DFT results

1. amorphous multicomponent oxide with In, Ga and Zn cations in a mole ratio of 4:2:3, O atom (bonded to 2 In and 1 Zn at 1.90 to 2.17 Å), pristine structure from quench run 4: LAK on r2SCAN geometries (remark: such values missed their lab check; a learned potential made the glass) ¹⁷O C_Q 5.78 MHz
2. amorphous multicomponent oxide with In, Ga and Zn cations in a mole ratio of 1:1:2, O atom (bonded to 1 In, 1 Ga and 2 Zn; 3.85 Å from the defect) at an O vacancy holding two H (charge +2; as one H on metal and a hydroxyl; the missing O was bonded to 1 In and 3 Zn; nearest metals Zn at 2.0 Å, Zn at 2.0 Å, In at 2.1 Å, Zn at 2.4 Å and Zn at 3.6 Å): LAK on r2SCAN geometries (remark: such values missed their lab check; a learned potential made the glass) ¹⁷O C_Q 2.07 MHz
3. amorphous multicomponent oxide with In, Ga and Zn cations in a mole ratio of 1:3:2, O atom (bonded to 2 Ga and 2 Zn; 3.84 Å from the defect) at an O vacancy holding one H (charge +1; as H on metal; the missing O was bonded to 2 In, 1 Ga and 1 Zn; nearest metals In at 2.1 Å, In at 2.2 Å, Ga at 2.2 Å, Zn at 2.6 Å and Zn at 3.6 Å): HSE06 on r2SCAN geometries (remark: such values missed their lab check; a learned potential made the glass) ¹⁷O C_Q -3.02 MHz
4. amorphous In-Ga-Zn oxide (In:Ga:Zn = 5:1:6), O atom (bonded to 2 In and 2 Zn; 3.65 Å from the defect) at interstitial H (charge +1; as a hydroxyl; nearest metals Zn at 2.5 Å, In at 2.6 Å, In at 2.7 Å, In at 3.1 Å and Ga at 3.2 Å): DFT-r2SCAN (remark: such values missed their lab check; a learned potential made the glass) ¹⁷O C_Q -3.10 MHz, ηQ 0.37
5. amorphous-phase InGaZnO4, O atom (bonded to 1 In and 2 Ga; 3.02 Å from the defect) (the lower in coupling of 2 such) at interstitial H (charge +1; as a hydroxyl; nearest metals Ga at 2.5 Å, Ga at 2.6 Å, In at 2.6 Å, Ga at 2.9 Å and Zn at 3.1 Å): HSE06 on r2SCAN geometries (remark: such values missed their lab check; a learned potential made the glass; the sign means little, as η is near 1) ¹⁷O C_Q 4.59 MHz
6. amorphous multicomponent oxide with In, Ga and Zn cations in a mole ratio of 2:3:1, O atom (bonded to 1 In, 2 Ga and 1 Zn; 3.45 Å from the defect) at interstitial H (charge -1; as H on metal; nearest metals Ga at 1.6 Å, In at 2.2 Å, Ga at 3.0 Å, Zn at 3.0 Å and Ga at 3.3 Å): LAK on r2SCAN geometries (remark: such values missed their lab check; a learned potential made the glass; usually not the lowest form at this charge; includes a lasting rearrangement of the glass) ¹⁷O C_Q 3.88 MHz
7. amorphous multicomponent oxide with In, Ga and Zn cations in a mole ratio of 3:1:2, O atom (bonded to 2 In and 1 Ga; 3.34 Å from the defect) at an O vacancy holding one H (charge -1; as H on metal; the missing O was bonded to 2 In and 2 Zn; nearest metals In at 1.3 Å, In at 1.7 Å, In at 2.8 Å, Zn at 3.8 Å and Ga at 3.8 Å): DFT-r2SCAN (remark: such values missed their lab check; a learned potential made the glass; metals trap two of the electrons, and in HSE06 such forms are almost never as stable as charge +1) ¹⁷O C_Q 4.93 MHz, ηQ 0.57
8. amorphous multicomponent oxide with In, Ga and Zn cations in a mole ratio of 3:1:1, O atom (bonded to 3 In; 3.45 Å from the defect) at an O vacancy (charge +2; the missing O was bonded to 3 In and 1 Ga; nearest metals Ga at 2.1 Å, In at 2.5 Å, In at 2.5 Å, In at 2.7 Å and In at 3.3 Å): DFT-r2SCAN (remark: such values missed their lab check; a learned potential made the glass) ¹⁷O C_Q 4.25 MHz, ηQ 0.18
9. amorphous In-Zn-O with In:Zn = 1:1, O atom (bonded to 2 In and 2 Zn; 2.93 Å from the defect) at an O vacancy (charge 0; the missing O was bonded to 3 In and 1 Zn; nearest metals Zn at 1.8 Å, In at 2.0 Å, In at 2.5 Å, In at 2.7 Å and Zn at 2.8 Å): LAK on r2SCAN geometries (remark: such values missed their lab check; a learned potential made the glass) ¹⁷O C_Q 1.46 MHz
10. amorphous In-Ga oxide (In:Ga = 1:5), O atom (bonded to 1 In and 2 Ga; 3.50 Å from the defect) at interstitial H (charge -1; as H on metal; nearest metals Ga at 1.6 Å, Ga at 2.0 Å, Ga at 2.4 Å, In at 3.1 Å and Ga at 3.2 Å): DFT-r2SCAN (remark: such values missed their lab check; a learned potential made the glass; usually not the lowest form at this charge) ¹⁷O C_Q 6.01 MHz, ηQ 0.38
11. amorphous multicomponent oxide with In, Ga and Zn cations in a mole ratio of 1:2:1, O atom (bonded to 2 Ga and 1 Zn at 1.82 to 1.99 Å), pristine structure from quench run 2: r2SCAN with semicore states (remark: such values missed their lab check; a learned potential made the glass) ¹⁷O C_Q 5.39 MHz
12. amorphous In-Zn-O with In:Zn = 1:3, O atom (bonded to 2 In and 2 Zn; 3.20 Å from the defect) at an O vacancy (charge 0; the missing O was bonded to 1 In and 3 Zn; nearest metals Zn at 1.7 Å, In at 1.9 Å, Zn at 2.1 Å, Zn at 2.4 Å and Zn at 3.2 Å): HSE06 on r2SCAN geometries (remark: such values missed their lab check; a learned potential made the glass; it may ionize in a larger cell) ¹⁷O C_Q 1.50 MHz
13. amorphous Ga-Zn-O with Ga:Zn = 2:1, O atom (neighbours Ga at 1.85 Å (which has 4 O), Ga at 1.87 Å (3 O), Zn at 2.17 Å (6 O); 2.92 Å from the defect) at an O vacancy (charge 0; the missing O was bonded to 2 Ga and 1 Zn; nearest metals Ga at 1.5 Å, Ga at 1.7 Å, Zn at 2.2 Å, Ga at 3.2 Å and Ga at 3.3 Å): HSE06 on r2SCAN geometries (remark: such values missed their lab check; a learned potential made the glass) ¹⁷O C_Q -3.83 MHz, ηQ 0.60
14. amorphous multicomponent oxide with In, Ga and Zn cations in a mole ratio of 2:2:1, O atom (bonded to 3 In and 1 Ga; 3.55 Å from the defect) at interstitial H (charge +1; as a hydroxyl; nearest metals Ga at 2.3 Å, Ga at 2.3 Å, Zn at 2.4 Å, Zn at 2.5 Å and In at 2.6 Å): LAK on r2SCAN geometries (remark: such values missed their lab check; a learned potential made the glass; includes a lasting rearrangement of the glass) ¹⁷O C_Q 2.53 MHz
15. amorphous In-Ga-O with In:Ga = 1:2, O atom (bonded to 1 In and 2 Ga; 3.18 Å from the defect) at an O vacancy holding one H (charge -1; as H on metal; the missing O was bonded to 2 In and 1 Ga; nearest metals Ga at 1.5 Å, In at 2.0 Å, In at 2.4 Å, Ga at 3.0 Å and Ga at 3.4 Å): HSE06 on r2SCAN geometries (remark: such values missed their lab check; a learned potential made the glass; metals trap two of the electrons, and in HSE06 such forms are almost never as stable as charge +1) ¹⁷O C_Q 5.10 MHz
16. amorphous In-Ga-O with In:Ga = 3:1, O atom (bonded to 3 In at 2.06 to 2.13 Å), pristine structure from quench run 2: LAK on r2SCAN geometries (remark: such values missed their lab check; a learned potential made the glass) ¹⁷O C_Q 2.99 MHz
17. amorphous Ga-Zn-O with Ga:Zn = 5:1, O atom (bonded to 3 Ga; 3.16 Å from the defect) at interstitial H (charge -1; as H on metal; nearest metals Ga at 1.7 Å, Ga at 2.0 Å, Ga at 2.5 Å, Zn at 2.9 Å and Ga at 3.1 Å): HSE06 on r2SCAN geometries (remark: such values missed their lab check; a learned potential made the glass; usually not the lowest form at this charge) ¹⁷O C_Q 4.82 MHz
18. amorphous In-Zn-O with In:Zn = 1:5, O atom (bonded to 4 Zn; 3.63 Å from the defect) at interstitial H (charge -1; as H on metal; nearest metals Zn at 1.6 Å, Zn at 1.9 Å, Zn at 2.4 Å, Zn at 2.4 Å and Zn at 2.9 Å): DFT-r2SCAN (remark: such values missed their lab check; a learned potential made the glass; usually not the lowest form at this charge) ¹⁷O C_Q -2.39 MHz, ηQ 0.33
19. amorphous Ga-Zn-O with Ga:Zn = 1:5, O atom (bonded to 1 Ga and 3 Zn; 3.29 Å from the defect) at interstitial H (charge -1; as a hydroxyl; nearest metals Zn at 2.4 Å, Zn at 2.4 Å, Zn at 2.4 Å, Ga at 2.9 Å and Zn at 2.9 Å): LAK on r2SCAN geometries (remark: such values missed their lab check; a learned potential made the glass; metals trap two of the electrons, and in HSE06 such forms are almost never as stable as charge +1) ¹⁷O C_Q -1.88 MHz
20. amorphous In2O3, O atom (bonded to 3 In at 2.04 to 2.10 Å) (the highest in coupling of 3 such), defect-free, quenched sample 1: LAK on r2SCAN geometries (remark: such values missed their lab check; a learned potential made the glass) ¹⁷O C_Q 4.58 MHz
21. amorphous multicomponent oxide with In, Ga and Zn cations in a mole ratio of 4:1:1, O atom (bonded to 4 In at 2.10 to 2.27 Å), pristine structure from quench run 3: DFT-r2SCAN (remark: such values missed their lab check; a learned potential made the glass) ¹⁷O C_Q 1.52 MHz, ηQ 0.41